Simulation summary

Compound & Space group & Case & expt. & Theory & Remark & Result \\
\hline
ZrTaSi & P4/nmm & - & - & GGA-PBEsol & without LO-TO splitting & maximum zone-center phonon frequency (no LO-TO splitting) 358 cm^-1 \\
BaNiO8Si2Sr2 & P-3m1, no. 164 & - & - & rigid-ion Morse (force field) & - & C44 40.83 GPa; νH 0.273; longitudinal acoustic velocity (polycrystalline average) 5.697 km s⁻¹; transverse acoustic velocity vT in polycrystalline form 3.184 km s⁻¹; Debye temperature (elastic) 443.3 K \\
Al3As2P & I-4m2, no. 119 & - & - & r²SCAN & - & formation energy -0.66 eV/atom \\
AsMgPt & F-43m, no. 216 & - & - & HSE03+SOC & - & V/N 18.5 Å³/atom \\
As3In6PSb2 & P-4m2, no. 115 & - & - & GGA-PBEsol & - & C44 31.49 GPa; νH 0.299; Vickers hardness HV from an empirical formula 3.657 GPa; longitudinal acoustic velocity (polycrystalline average) 3.907 km s⁻¹; transverse acoustic velocity vT in polycrystalline form 2.093 km s⁻¹; Debye temperature (elastic) 224.6 K \\
BeS4Te2Zn5 & P3m1, no. 156 & - & - & r²SCAN & - & V/N 21.5 Å³/atom \\
Hf2S3Se3Ti & P1, no. 1 & P = 1.5 GPa & - & r2SCAN+D3(BJ) & - & V/N 21.9 Å³/atom \\
GaN4PZn2 & I-4, no. 82 & - & - & r2SCAN+D4 & - & computed smallest valence-to-conduction band gap at the same k-point 3.461 eV \\
AuBa2Sr & Amm2, no. 38 & - & - & GGA-PBEsol & - & V/N 45.0 Å³/atom \\
IO6ScSn & P312, no. 149 & - & - & GGA-PBEsol & - & frequency of the lowest Γ-point optical mode (negative values denote imaginary frequencies) 74.33 cm^-1 \\
SbAsS3 & Pmn21 & - & SbAsS3 (getchellite, P21/c): density = 3.92 g/cm³ & r2SCAN+D3(BJ) & - & theoretical density 4.151 g/cm3; ⟨dNN⟩ 2.382 Å; lattice constant a 3.684 Å; b-axis lattice constant 11.35 Å; c 11.21 Å; mean first-shell distance ⟨R⟩ for the As site 2.750 Å \\
AlHg2I4In & P1, no. 1 & - & - & HISS & - & computed smallest valence-to-conduction band gap at the same k-point 2.089 eV \\